Computed values

O2 adsorbed on fluorinated wurtzite ZnO(0001), with 5.6 bridging F per nm², coverage 0.92 per nm², intact / ωB97M-V//r²SCAN+rVV10 (remark: not checked against measurements; the slab has an unscreened polarization field) / adsorption energy E_ads (negative = exothermic): -0.21 eV
Ir(C2H4)2(acac) adsorbate on Ir(211) in the presence of 7.7 pre-adsorbed CO per nm², 1.82 nm² cell, acac: acetylacetonate / rev-vdW-DF2 (remark: this method missed its lab check on clean surfaces) / E_ads (negative if bound): -0.93 eV
Mo(CO)6 on unpassivated In0.5Ga0.5As(110), molecularly adsorbed at 0.69 per nm² / RPBE-D3//r²SCAN+rVV10 (remark: the same calculation in r2SCAN+rVV10 missed its lab check; the alloy is an ordered stand-in) / adsorption energy E_ads (negative = exothermic): -0.45 eV
H2O on C6H6-precovered Mo(110) (1.7 C6H6/nm²), lateral cell area: 1.75 nm² / optB88-vdW//rev-vdW-DF2 (remark: the same calculation in rev-vdW-DF2 missed its lab check on clean surfaces) / E_ads (negative if bound): -0.65 eV
HCHO adsorbed on Ru(0001) precovered with 0.6 cymene per nm², 1.59 nm² cell, cymene: p-cymene / RPBE//rev-vdW-DF2 (remark: the same calculation in rev-vdW-DF2 missed its lab check on clean surfaces) / E_ads (negative if bound): -0.55 eV
BF3 on GaN(0001), top Ga atoms three-quarters NH2-terminated and one-quarter NH3-terminated, molecularly adsorbed at 0.95 per nm² / rev-vdW-DF2//r²SCAN+rVV10 (remark: not checked against measurements; the slab has an unscreened polarization field) / adsorption energy E_ads (negative = exothermic): -1.01 eV
Al(Me-amd)(CH3)2 adsorbed on Al-terminated NiAl(100), Me-amd: N,N'-dimethylacetamidinate / r²SCAN+rVV10//rev-vdW-DF2 (remark: the same calculation in rev-vdW-DF2 missed its lab check; some starts fell apart, so it may be short-lived) / E_ads (negative if bound): -3.34 eV / reaction energy to form it from solid aluminum and gaseous CH4, NH3 and H2: 1.92 eV
SiHMe3 adsorbed on bare rutile SnO2(110), coverage 0.78 per nm², intact / r²SCAN+rVV10 (remark: not checked against measurements; depends on the slab's thickness; at best metastable, as a reacted form is lower in r2SCAN+rVV10) / adsorption energy E_ads (negative = exothermic): -1.32 eV